{"formula": "(211) RaHfS3 surface", "sg": "Pm-3m, no. 221", "xc": "r2SCAN+rVV10", "surface energy [J/m2]": 0.82}
{"formula": "(001) Ba2PtAg surface", "sg": "P2_1/m, no. 11", "xc": "r2SCAN", "surface energy [J/m2]": 0.34}
{"formula": "BaBeS2", "sg": "C2/c", "case": "(001) surface", "xc": "r2SCAN+rVV10", "surface energy [J/m2]": 0.58}
{"formula": "(10-11) BaAuBi surface", "sg": "P-6m2, no. 187", "xc": "r2SCAN+rVV10", "surface energy [J/m2]": 0.67}
{"formula": "(100) Ba13Pd2Pt5 surface", "sg": "C2/m, no. 12", "xc": "r2SCAN+rVV10", "surface energy [J/m2]": 0.34}
{"formula": "KNaThP2", "sg": "P-3m1", "case": "(0001) surface", "xc": "r2SCAN+rVV10", "remark": "may be polar", "surface energy [J/m2]": 0.16}
{"formula": "(110) Ti2Ta surface", "sg": "I4/mmm, no. 139", "xc": "PBE", "surface energy [J/m2]": 2.00}
{"formula": "(001) ZrGaSb surface", "sg": "I4/mmm, no. 139", "xc": "r2SCAN", "surface energy [J/m2]": 0.39}
{"formula": "C15 NaPt2", "sg": "Fd-3m", "case": "(111) surface, another cut", "xc": "r2SCAN+rVV10", "surface energy [J/m2]": 1.52}
{"formula": "(11-20) hcp scandium surface", "xc": "PBE", "surface energy [J/m2]": 1.26}
{"formula": "(110) LaAuAl3 surface", "sg": "I4mm, no. 107", "xc": "PBE", "surface energy [J/m2]": 1.24}
{"formula": "(100) tetragonal pentamolybdenum trisilicide surface", "sg": "I4/mcm, no. 140", "xc": "PBE", "surface energy [J/m2]": 2.39}